Simulation summary

hexagonal Ge₃N₄ [P6₃/m], structure type β-Si₃N₄, shear loading on (0001) parallel to [1̄21̄0], other σij = 0 by r2SCAN → separation of the germanium–nitrogen neighbours most extended by the load when sheared to 17.5% strain 1.855 Å, separation of the germanium–nitrogen neighbours most extended by the load when sheared to 21% strain 1.867 Å, separation of the germanium–nitrogen neighbours most extended by the load when sheared to 24.5% strain 1.893 Å, separation of the germanium–nitrogen neighbours most extended by the load when sheared to 24.9% strain 1.903 Å